Task: estimate the DFT-HSE06 result for a N atom occupying an O lattice site (N_O) (3-fold site) in BaNiSe2O8 (space group R-3, No. 148) (1 in 32).
Answer: computed largest spacing between adjacent energy levels near the Fermi level 2.996 eV, computed occupied-unoccupied gap 2.996 eV, total spin moment ms of the cell 9 μB and maximum site-projected spin moment 1.782 μB

Task: estimate the HISS result for Pb3O4 (space group Pbam, No. 55).
Answer: computed largest spacing between adjacent energy levels near the Fermi level 2.446 eV and computed occupied-unoccupied gap 2.446 eV
In experiments on Pb3O4 (red lead, P42/mbc), the band gap is 2.14 eV.

Q: What does HSE06+D3(BJ) give for a Te atom occupying an I lattice site (Te_I) (next to 1 Ca and 2 Sr) in ordered Sr0.5Ca0.5I2 (space group P2/m, No. 10) (1 in 16)?
A: The computed largest spacing between adjacent energy levels near the Fermi level is 2.645 eV, the computed occupied-unoccupied gap is 1.278 eV, the total spin moment ms of the cell is 1 μB and the maximum site-projected spin moment is 0.610 μB.

Task: estimate the MGGAC result for an As atom occupying a Se lattice site (As_Se) (site 3 of 3) in a sheet of Pt3TeS2Se3 (1 in 9).
Answer: computed largest spacing between adjacent energy levels near the Fermi level 1.286 eV and computed occupied-unoccupied gap 0.000 eV

Task: estimate the DFT-HSE06 result for a P atom occupying a S lattice site (P_S) (site 2 of 2) in ordered CuBS1.5Se0.5 (space group C2, No. 5) (1 in 12).
Answer: computed largest spacing between adjacent energy levels near the Fermi level 1.531 eV, computed occupied-unoccupied gap 0.776 eV, total spin moment ms of the cell 1 μB and maximum site-projected spin moment 0.189 μB

Task: estimate the r2SCANh result for a neutral O interstitial in MgZn5O6 (space group P-4m2) (48-atom cell).
Answer: computed largest spacing between adjacent energy levels near the Fermi level 2.468 eV and computed occupied-unoccupied gap 2.468 eV

Task: estimate the r2SCAN+D3(BJ) result for Pt substituting for Ge in kesterite Cu2ZnGeS4 (space group I-4) (1 in 4).
Answer: computed largest spacing between adjacent energy levels near the Fermi level 0.322 eV and computed occupied-unoccupied gap 0.000 eV
In the lab, undoped Cu2ZnGeS4 (kesterite, I-4) shows a band gap of 1.85 eV (direct).

Q: What does DFT-HSE06 give for Ge substituting for Mg in MgMoN2 (space group P63/mmc) (1 in 8)?
A: The computed largest spacing between adjacent energy levels near the Fermi level is 0.511 eV and the computed occupied-unoccupied gap is 0.511 eV.